First-principles data

With r2SCAN, we obtain for FeGaGe (Fddd) a density of 7.53 g/cm³, an energy above competing phases of 107 meV/atom, a cohesive energy of 3.76 eV/atom and a states at Fermi level of 0.47 per eV per atom. Experiment gives FeSi2 (Cmce) a density of 4.74 g/cm³. Calculations on fluorite-type iron disilicide with r2SCAN yield a density of 4.80 g/cm³, an energy above competing phases of 205 meV/atom, a cohesive energy of 4.75 eV/atom and a states at Fermi level of 0.76 per eV per atom. Calculations on Zr5Sn4 (P6_3/mcm) with r2SCAN+rVV10 yield a density of 7.77 g/cm³, an energy above competing phases of -41 meV/atom, a cohesive energy of 5.56 eV/atom and a states at Fermi level of 0.47 per eV per atom. In experiments on Pt (Fm-3m), the density is 21.5 g/cm³ (fc cubic, 293 K) and the cohesive energy is 564 kJ/mol (fcc, 0 K). Calculations on Pt (Fm-3m) with r2SCAN+rVV10 yield a density of 21.43 g/cm³, an energy above competing phases of 1 meV/atom and a cohesive energy of 6.12 eV/atom. When SrBi2Nb2O9 (Cmc21) is measured, the density is 7.275 g/cm³ (from XRD lattice parameters). Calculations on tetragonal strontium bismuth niobium oxide with r2SCAN yield a density of 7.38 g/cm³, an energy above competing phases of 25 meV/atom and a cohesive energy of 5.67 eV/atom. Calculations on Fe5CoGe6 (P2/m) with r2SCAN yield a density of 7.40 g/cm³, an energy above competing phases of 77 meV/atom, a cohesive energy of 4.27 eV/atom and a states at Fermi level of 0.46 per eV per atom. With r2SCAN+rVV10, we obtain for K2AsS3 (C2/m) a density of 2.31 g/cm³, an energy above competing phases of 34 meV/atom and a cohesive energy of 3.28 eV/atom. When MgZn2 (η', distorted Ni2In (B8_2) type, P21/m) is measured, the density is 4.34 g/cm³ (density from lattice constants, precipitate in Al-Zn-Mg alloy, electron diffraction). With r2SCAN, we obtain for C14 Laves phase MgZn2 a density of 5.36 g/cm³, an energy above competing phases of -21 meV/atom, a cohesive energy of 1.72 eV/atom and a states at Fermi level of 0.21 per eV per atom. Calculations on Sr3AlO4F (I4/mcm) with r2SCAN yield a density of 4.86 g/cm³, an energy above competing phases of -20 meV/atom and a cohesive energy of 5.71 eV/atom. Calculations on MgSc2O4 (Fd-3m) with r2SCAN yield a density of 3.54 g/cm³, an energy above competing phases of 45 meV/atom and a cohesive energy of 6.58 eV/atom. With r2SCAN+rVV10, we obtain for Cd2Sn2SbP3 (C2) a density of 5.16 g/cm³, an energy above competing phases of 26 meV/atom and a cohesive energy of 2.98 eV/atom. Calculations on Sr3ZnAl4 (Pmmn) with r2SCAN yield a density of 3.23 g/cm³, an energy above competing phases of 14 meV/atom, a cohesive energy of 2.93 eV/atom and a states at Fermi level of 0.24 per eV per atom. With r2SCAN+rVV10, we obtain for Cu3HfTe4 (P-43m) a density of 7.06 g/cm³, an energy above competing phases of 50 meV/atom, a cohesive energy of 4.01 eV/atom and a states at Fermi level of 0.68 per eV per atom. With r2SCAN, we obtain for ScNb3C4 (C2/m) a density of 6.74 g/cm³, an energy above competing phases of -9 meV/atom, a cohesive energy of 7.46 eV/atom and a states at Fermi level of 0.28 per eV per atom. With r2SCAN, we obtain for CaAuBi (F-43m) a density of 9.00 g/cm³, an energy above competing phases of -101 meV/atom, a cohesive energy of 3.40 eV/atom and a states at Fermi level of 0.09 per eV per atom. With r2SCAN+rVV10, we obtain for AuSn5Se4 (I4/mmm) a density of 7.17 g/cm³, an energy above competing phases of 57 meV/atom, a cohesive energy of 3.55 eV/atom and a states at Fermi level of 0.21 per eV per atom. When IrSbSe (P213) is measured, the density is 11.04 g/cm³ (pyrite type, 298 K, ordered, X-ray density). Calculations on ullmannite-type IrSbSe with r2SCAN yield a density of 10.80 g/cm³, an energy above competing phases of -120 meV/atom and a cohesive energy of 4.61 eV/atom. Calculations on NaCd2 (P6/mmm) with PBEsol yield a density of 5.96 g/cm³, an energy above competing phases of 25 meV/atom and a states at Fermi level of 0.36 per eV per atom. With r2SCAN, we obtain for Ca2InPN4 (Pmn2_1) a density of 4.09 g/cm³, an energy above competing phases of 158 meV/atom and a cohesive energy of 4.50 eV/atom. As measured, MgTe (P63mc) has a density of 3.85 g/cm³ (wurtzite). As measured, MgTe (phase not stated) has a cohesive energy of 571 kJ/mol (heats of formation). Calculations on wurtzite magnesium telluride (P6_3mc) with r2SCAN yield a density of 3.73 g/cm³, an energy above competing phases of -526 meV/atom and a cohesive energy of 3.05 eV/atom. With vdW-DF-cx, we obtain for SbAs3Se6 (P-1) a density of 5.46 g/cm³ and an energy above competing phases of 36 meV/atom. Calculations on Zr4Ag2O (Fd-3m) with r2SCAN yield a density of 7.82 g/cm³, an energy above competing phases of 50 meV/atom, a cohesive energy of 5.35 eV/atom and a states at Fermi level of 0.57 per eV per atom. With r2SCAN, we obtain for SrP3 (C2/m) a density of 3.34 g/cm³, an energy above competing phases of -34 meV/atom and a cohesive energy of 3.77 eV/atom. Calculations on Ge2Te3 (C2/m) with r2SCAN+rVV10 yield a density of 4.97 g/cm³, an energy above competing phases of 54 meV/atom and a cohesive energy of 3.13 eV/atom. With r2SCAN, we obtain for Ti4MnPd3 (P4/mmm) a density of 7.86 g/cm³, an energy above competing phases of 13 meV/atom, a cohesive energy of 4.75 eV/atom and a states at Fermi level of 0.73 per eV per atom. With r2SCAN+rVV10, we obtain for Ge4TeSe3 (R3m) a density of 5.56 g/cm³, an energy above competing phases of 65 meV/atom and a cohesive energy of 3.49 eV/atom. Calculations on Y3Ni6Zn2 (Im-3m) with r2SCAN yield a density of 7.21 g/cm³, an energy above competing phases of -17 meV/atom, a cohesive energy of 4.35 eV/atom and a states at Fermi level of 0.43 per eV per atom. Calculations on La3P2Te (C2/m) with r2SCAN yield a density of 5.62 g/cm³, an energy above competing phases of 22 meV/atom, a cohesive energy of 5.35 eV/atom and a states at Fermi level of 0.35 per eV per atom. Calculations on strontium hexafluorogermanate (R-3) with r2SCAN+rVV10 yield a density of 4.05 g/cm³, an energy above competing phases of 40 meV/atom and a cohesive energy of 4.76 eV/atom. When CuAlTe2 (I-42d) is measured, the density is 5.5 g/cm³ (chalcopyrite). With r2SCAN+rVV10, we obtain for chalcopyrite copper aluminium ditelluride a density of 5.30 g/cm³, an energy above competing phases of -33 meV/atom and a cohesive energy of 3.60 eV/atom. Calculations on BaPd2Bi (Pmmn) with r2SCAN yield a density of 8.56 g/cm³, an energy above competing phases of 5 meV/atom and a states at Fermi level of 0.48 per eV per atom. Calculations on Bi3Se2 (R-3m) with r2SCAN+rVV10 yield a density of 8.69 g/cm³, an energy above competing phases of 76 meV/atom, a cohesive energy of 2.83 eV/atom and a states at Fermi level of 0.53 per eV per atom.